Simulation summary

reaction cyclo[CH(SiCl2)CHCHCHCH]* → cyclo[CH(SiCl)CHCHCHCH]* + Cl* on NiSi2(111) / non-spin-polarized r²SCAN+rVV10//rev-vdW-DF2 in VASP (remark: the same calculation in rev-vdW-DF2 missed its lab check; these minima needn't be the lowest) / forward reaction barrier relative to the local minimum directly before the TS 0.986 eV / intrinsic reverse barrier from the local minimum adjoining the transition state on the product side 0.638 eV
aqueous conversion of [Co(C2H5O7P2)(H2O)4]⁻ (octahedral, quartet, ligand bound by 2 phosphoryl O, protonated at alcohol O and phosphoryl O) to [Co(C2H5O7P2)(H2O)3]⁻ (octahedral, quartet, ligand bound by 3 phosphoryl O, protonated at alcohol O and phosphoryl O), balanced by liquid water; ligand, in any protonation state: 1-hydroxyethane-1,1-diphosphonate / LC-ωPBE-D3(BJ)/SMD//B3LYP-D4 with no outer waters (remark: not checked against measurements) / Gibbs energy change under standard-state conditions at 25 °C 2.1 kJ/mol
otherwise H-covered (0001) surface of 4H-SiC, reaction GeH4(g) → GeH3* + H* (dissociative adsorption) at two neighbouring top atoms (bare Si and bare Si), 0.98 nm² surface cell / ωB97M-V//r²SCAN+rVV10 (remark: not checked against measurements; its electronic state is in doubt; other bonds change too) / energy change on going from the separated reactants to the product -2.25 eV
a free-standing (100) film of 8 cation layers cut from rock salt (Fm-3m) MgO, at -2% biaxial strain, bare / r²SCAN+rVV10 (remark: not checked against measurements; the k-mesh can miss a band edge) / average bulk-based EA of the two surfaces -0.60 eV
surface decomposition of CH3NCH2* to CH3NCH* + H* on the Al termination of Al3Ta(110) / harmonic transition-state theory on rev-vdW-DF2 (remark: this method missed its lab check on barriers; a lower minimum than the products' lies just after the saddle) / base-10 logarithm of the per-site reverse rate constant in s⁻¹ at 300 °C and unit coverages 8.6
adsorbed SF6 on bare Ir(111), coverage 0.98 per nm², reacted: split into SF3 (on Ir) and 3 × F (on Ir), 3 S-F bonds opened / rev-vdW-DF2 (remark: the same calculation in r2SCAN+rVV10 missed its lab check; other products may be lower) / energy of reactive adsorption from the gas phase, negative for exothermic adsorption -1.70 eV
clean Co(0001), reaction Ru(tmm)(CO)3 → Ru(tmm)(CO)2* + CO* (Ru(tmm)(CO)3 = tricarbonyl(trimethylenemethane)ruthenium) at a full inhibitor layer of acetylacetone (enol) (bound by Hacac → C5H7O2* + ½ H2; 2.7 per nm²), less one molecule per cell,, 1.47 nm² supercell / optB88-vdW//r²SCAN+rVV10 (remark: not checked against measurements) / energy change of reaction from isolated reactants to adsorbed products -1.73 eV
cubic scandia, point defect H_i, lowest-energy structure on the migration pathway / DFT-r2SCAN (remark: not checked against measurements) / lowest principal elastic dipole moment at charge +1 and EF = Ev (positive sign: defect expands the lattice) 0.9 eV / P2 (principal elastic dipole components ordered P1 ≤ P2 ≤ P3, positive = expansive), q = +1, EF = E_VBM 2.8 eV / most positive principal value of the elastic dipole tensor for charge state +1, Fermi level pinned at the VBM (positive for an expansive defect) 5.0 eV
amorphous indium-gallium oxide (1:1 In:Ga), In atom (bonded to 5 O at 2.06 to 2.29 Å), quenched, defect-free, sample ID 4 / DFT-r2SCAN (remark: such values missed their lab check, which had only other elements; a learned potential made the glass) / ¹¹⁵In quadrupolar coupling constant C_Q -245 MHz / quadrupolar asymmetry parameter ηQ 0.55
isolated neutral Cd–Bi atom pair, lowest-energy state found, with respect to the isolated atoms / scalar-relativistic CCSD(T) (remark: not checked against measurements; lacks spin-orbit coupling, which matters here) / two-body interaction energy at 1.2 Å separation 147.3 eV / two-body interaction energy at 1.3 Å separation 95.94 eV / two-body interaction energy at 1.4 Å separation 62.56 eV / two-body interaction energy at 1.5 Å separation 41.04 eV / two-body interaction energy at 1.6 Å separation 27.05 eV / two-body interaction energy at 1.8 Å separation 11.83 eV
W_Al in CuAl2(001) (θ phase, Al termination, depth 4.7 Å) / RPBE on rescaled rev-vdW-DF2 geometries (remark: the same calculation in rev-vdW-DF2 missed its lab check on pure metals) / substitution energy of W for Al relative to bulk W and bulk Al 1.22 eV
a-InGaZnO (In:Ga:Zn = 1:3:2), Ga atom (bonded to 4 O; 2.50 Å from the defect) at interstitial H (charge -1; as a hydroxyl; nearest metals Ga at 2.4 Å, Ga at 2.5 Å, Ga at 2.5 Å, Ga at 2.7 Å and In at 3.3 Å) / DFT-r2SCAN (remark: not checked against measurements; a learned potential made the glass; it may ionize in a larger cell; metals trap two of the electrons, and in HSE06 such forms are almost never as stable as charge +1; without the cell's charged background, about 0.2 eV higher per unit of positive charge; with the core hole its sign may differ) / initial-state gallium 1s core-electron binding energy minus its mean value in the film without defects -0.13 eV / initial-state Ga 1s core-level binding energy shift relative to the same atom in the defect-free structure -0.06 eV
amorphous InGaZnO4 (cooled at 3 K/ps), Zn atom (bonded to 4 O; 2.94 Å from the defect) at interstitial H (charge -1; as a hydroxyl; nearest metals Ga at 2.4 Å, Zn at 2.5 Å, Zn at 2.9 Å, Zn at 2.9 Å and Ga at 3.1 Å) / LAK on r²SCAN geometries (remark: such values missed their lab check; a learned potential made the glass; metals trap two of the electrons, and in HSE06 such forms are almost never as stable as charge +1) / ⁶⁷Zn quadrupolar coupling constant C_Q 36.6 MHz
amorphous Si3N4 with surface densities of 4.3 NH2 and 4.3 NH per nm², reaction C3H8Cl2NSi* + H* → C3H9Cl2NSi at a full inhibitor layer of trichloro(propyl)silane (bound by Si(nPr)Cl3 + H* → SiC3H7Cl2* + HCl; 2.6 per nm²), 1.16 nm² supercell / transition-state theory on HSE06-D3(BJ)//r²SCAN+rVV10 (remark: r2SCAN+rVV10 missed its lab check on layers' densities and losses; its edge-sharing tetrahedra may be unusually reactive; one patch of a glass that a learned potential made; the slab has a lower form) / Arrhenius activation energy in the forward direction at 250 °C 2.74 eV / log10 of the forward rate constant in s⁻¹ at 250 °C -13.0
oxygen vacancy in amorphous indium–gallium oxide (In:Ga atomic ratio 1:5), sample #8, 180 atoms / DFT-HSE06 (remark: a learned potential made the glass; not checked against measurements; the RPA puts such levels lower in energy) / trap depth below EC of the (+2/0) level, with the energetically preferred site taken for each charge -0.05 eV
bixbyite indium(III) oxide, Sn_In-Va_In, charge -2, on the In site with 6 O at 2.18 Å and the In site with 6 O at 2.13 to 2.23 Å, atom: Sn with 6 O at 2.01 to 2.20 Å, part of the defect / DFT-r2SCAN / QTAIM atomic charge of Sn in the ground state 2.48 e
isolated neutral Ne–Mn atom pair, lowest-energy state found, with respect to the isolated atoms / scalar-relativistic CCSD(T) (remark: not checked against measurements) / two-body interaction energy at 0.4 Å separation 1022.6 eV / two-body interaction energy at 0.45 Å separation 716.3 eV / two-body interaction energy at 0.5 Å separation 512.0 eV / two-body interaction energy at 0.6 Å separation 280.3 eV / two-body interaction energy at 0.7 Å separation 168.6 eV / two-body interaction energy at 0.8 Å separation 109.2 eV
Si(111), with one H on each top Si atom, reaction Si-H* + GaMe3 → Si-GaMe2* + CH4 (ligand exchange on a hydrogen-ended surface), 1.15 nm² cell / RPBE//r²SCAN+rVV10 (remark: not checked against measurements) / adsorption energy prior to reaction (negative values indicate binding) 0.19 eV / energy of the separated products relative to the separated reactants -0.57 eV / reaction energy from isolated reactants to adsorbed products (before desorption) -0.38 eV / E_des of the gas-phase product -0.20 eV
bare TiN(100), reaction Ru(PhEt)(Et-chd) → Ru(PhEt)* + Et-chd* (Ru(PhEt)(Et-chd) = (1-ethyl-1,4-cyclohexadiene)(ethylbenzene)ruthenium) at a full inhibitor layer of ethanol (bound by EtOH → C2H5O* + ½ H2; 6.7 per nm²), less one molecule per cell,, 1.78 nm² cell, gas at 10 Pa / transition-state theory on optB88-vdW//r²SCAN+rVV10 (remark: not checked against measurements; from a constrained structure, not a true saddle; its electronic state is in doubt; with estimated vibrations) / log10 of the first-order rate constant for reaction of the adsorbed species, in s⁻¹, at 250 °C -38.8
fragmentation of a free AsBr molecule into atomic arsenic and the Br⁻ anion upon electron capture / B2GP-PLYP-D3(BJ)//ωB97X-D3(BJ) (remark: not checked against measurements) / 0 K thermochemical limit for the reaction -0.64 eV
isolated neutral Ar–Tc atom pair, lowest state identified, spin-unrestricted SCF / scalar-relativistic r²SCAN / ⟨S^2⟩ at 0.6 Å separation 0.76 / ⟨S^2⟩ at 0.7 Å separation 0.76 / ⟨S^2⟩ at 0.8 Å separation 0.75 / ⟨S^2⟩ at 0.9 Å separation 0.75 / ⟨S^2⟩ at 1 Å separation 3.76 / ⟨S^2⟩ at 1.1 Å separation 3.76
silicon-rich hydrogenated amorphous silicon nitride (SiN:H) with 13% H (modelled as Si52N56H16), reaction Si-N + HF → Si-F + H-N of one molecule with one Si-N bond, at one 1.78 Å bond picked for a low transition state, with the attacked Si bonded to 3 N and 1 Si, and the leaving N to 3 Si at angles of 103° and 113° to the bond, at the transition state / r²SCAN+rVV10 (remark: the glass is a bond-switching model; the attacked bond doesn't fully break) / net atomic charge on the attacked Si (Bader) 2.68 e / AIM charge on the departing nitrogen atom -2.22 e / QTAIM charge of the molecule's F atom -0.79 e / Bader charge of the transferred hydrogen 0.65 e
clean Ru(0001), reaction [C6H13S]* + Ru(tmm)(CO)3 → [C6H13S]Ru(tmm)(CO)2* + CO (Ru(tmm)(CO)3 = tricarbonyl(trimethylenemethane)ruthenium) at a full inhibitor layer of hexanethiol (bound by HexSH → C6H13S* + ½ H2; 5.7 per nm²), surface cell area 1.57 nm², p = 10 Pa / transition-state theory on rev-vdW-DF2//r²SCAN+rVV10 (remark: not checked against measurements; a higher saddle may lie on the way; a spectator ligand has slipped on or left its metal; from a constrained structure, not a true saddle; with estimated vibrations) / log10 of the net rate per site in s⁻¹ at 150 °C, ignoring competing reactions -32.5 / log10 of the net rate per site in s⁻¹ at 250 °C, ignoring competing reactions -26.5 / log10 of the net rate per site in s⁻¹ at 350 °C, ignoring competing reactions -22.5
a-InGaZnO (In:Ga:Zn = 5:1:3), O atom (neighbours In at 2.07 Å (which has 5 O), In at 2.12 Å (6 O), In at 2.23 Å (5 O), In at 2.28 Å (5 O); 2.43 Å from the defect) at an O vacancy (charge +2; the missing O was bonded to 3 In; nearest metals In at 2.1 Å, In at 2.4 Å, In at 2.5 Å, Ga at 3.1 Å and Zn at 3.5 Å), 1 eV smearing, energy calibration from the experimental ZnO peak position / r²SCAN with a full core hole (remark: not checked against measurements; a learned potential made the glass) / absolute height of the 1st of 4 peaks in the oxygen K-edge absorption spectrum 0.93 Mb / σ_peak (O K-edge, 2nd of 4 peaks) 0.72 Mb / O K-edge XANES intensity at the top of peak 3 of 4 (as a cross section) 0.72 Mb / O K-edge XAS peak cross-section (peak 4 of 4) 0.54 Mb